We ran HISS on interstitial O near the SiO₂/Si₀.₇₅Ge₀.₂₅(001) interface, with the Si₀.₇₅Ge₀.₂₅ strained to Si (0.1 Å into the Si₀.₇₅Ge₀.₂₅ from interface 1, 2 Si neighbours at charge 0, 2 Si at charge -2) (remark: one site in one model; a metastable level in HSE06; its rebonding leaves an atom further out short of a bond; the same calculation in HSE06 missed its lab check) and found that its ε(-1/-2) − E_VBM, Si₀.₇₅Ge₀.₂₅ is 1.14 eV. When a near-interface hydrogen interstitial in HfO₂/SiO₂/strained Si₀.₇₅Ge₀.₂₅(001) (lattice-matched in plane to Si) (0.6 Å into the amorphous SiO2 from interface 4, the lower (001) face of Si0.75Ge0.25 against SiO2, bonded to 2 Si at charge +1, bonded to 1 Si at charge -1) is calculated with HISS (remark: one site in one model; the same calculation in HSE06 missed its lab check), the ε(0/-1) − E_VBM, Si₀.₇₅Ge₀.₂₅ is 0.84 eV. We ran TASK on W on Si's site near the interface of pseudomorphic Si0.75Ge0.25 on Si(001) (in Si₀.₇₅Ge₀.₂₅, 2.1 Å from interface 1, bonded to 4 Si atoms) (remark: one site in one model) and found that its ε(0/-1) − E_VBM, Si₀.₇₅Ge₀.₂₅ is 0.77 eV.